Computed values

Ir2Ga3 (Pbcn) | r2SCAN | B0 171 GPa
MgF2 (Pnma) | r2SCAN+U | G 30 GPa | tensile modulus 71.5 GPa [experiment: MgF2 (P42/mnm): shear modulus 54.7 GPa, Young's modulus 140 GPa (single crystal)]
2H-CuAlO2 (P63/mmc) | DD-r2SCANH with spin-orbit coupling | lowest direct band-to-band transition energy minus band gap in DD-r2SCANH 0.44 eV
TaCu3Po4 (P-43m), temperature: 300 | r2SCAN | κL along the highest-κ direction at 300 K (r2SCAN, BTE) 3.07 W/m-K | κL (avg., isotopically pure, 300 K, r2SCAN-BTE) 3.08 W/m-K | proportion of heat-carrying phonon scattering due to four-phonon interactions in an r2SCAN BTE calculation at 300 K 11.1 % | phonon mean free path at 50% cumulative lattice thermal conductivity at 300 K (BTE, r2SCAN) 65.1 nm | BTE-calculated LTC along the a axis at 300 K using r2SCAN 3.07 W/m-K | lattice thermal conductivity along the b axis at 300 K (BTE, r2SCAN) 3.07 W/m-K